Calculated properties

We ran PET-OMat-S (machine-learned potential) on Ta2Al3Ti2 (R-3m) (remark: without LO-TO splitting) and found that its top optical phonon is 313 cm-1.
We ran MACE-MPA-0 (machine-learned potential) on CaCu2Ga (R-3m) (remark: without LO-TO splitting) and found that its top optical phonon is 222 cm-1.
When Hf3Zr2VN6 (P3m1) is calculated with PET-OMAD-S (machine-learned potential) (remark: without LO-TO splitting), the top optical phonon is 652 cm-1.
When AlGaSb2O8 (Cm) is calculated with MACE-MPA-0 (machine-learned potential) (remark: without LO-TO splitting), the top optical phonon is 895 cm-1.
We ran PET-OMat-S (machine-learned potential) on AlB2-type uranium disilicide (biaxial ε_∥ = +3%, (10-10) plane) (remark: without LO-TO splitting) and found that its top optical phonon is 459 cm-1.
We ran DFT (PBEsol) on MnNi4 (I4/m) (remark: without LO-TO splitting) and found that its top optical phonon is 264 cm-1.
We ran DFT (PBEsol) on NiAlPb (F-43m) (remark: without LO-TO splitting) and found that its top optical phonon is 217 cm-1.
We ran SOGGA on Cs2PdH6 (Fm-3m) (remark: without LO-TO splitting) and found that its top optical phonon is 1951 cm-1.